First-principles data

| Compound | Space group | Method | Result |
|---|---|---|---|
| GaPdSn | No. 216 | r²SCAN+rVV10 | D_calc 8.28 g/cm3; energy relative to the most stable decomposition products 47 meV atom⁻¹; cohesive energy (E_coh) 4.02 eV atom⁻¹; density of states at the Fermi level 0.31 per eV per atom |
| CdO8Zn7 | No. 156 | r²SCAN | D_calc 5.89 g/cm3; energy relative to the most stable decomposition products 23 meV atom⁻¹; cohesive energy (E_coh) 3.70 eV atom⁻¹ |
| V5Ru | Cmmm | r²SCAN | D_calc 7.49 g/cm3; energy relative to the most stable decomposition products 1 meV atom⁻¹; cohesive energy (E_coh) 5.20 eV atom⁻¹; density of states at the Fermi level 0.92 per eV per atom |
| Ga3Ta | No. 139 | LDA | D_calc 10.82 g/cm3; energy relative to the most stable decomposition products -1 meV atom⁻¹; density of states at the Fermi level 0.18 per eV per atom |
| Ba2F20ReZr3 | No. 1 | r²SCAN | D_calc 4.63 g/cm3; energy relative to the most stable decomposition products 50 meV atom⁻¹; cohesive energy (E_coh) 5.53 eV atom⁻¹ |
| Ca2O6ScTa | No. 14 | r²SCAN | D_calc 5.48 g/cm3; energy relative to the most stable decomposition products -31 meV atom⁻¹; cohesive energy (E_coh) 6.82 eV atom⁻¹ |
| LaBN2 | P-1 | r²SCAN+rVV10 | D_calc 5.85 g/cm3; energy relative to the most stable decomposition products -13 meV atom⁻¹; cohesive energy (E_coh) 6.65 eV atom⁻¹ |
| GaIn2P3 | No. 119 | r²SCAN+rVV10 | D_calc 4.60 g/cm3; energy relative to the most stable decomposition products 25 meV atom⁻¹; cohesive energy (E_coh) 3.54 eV atom⁻¹ |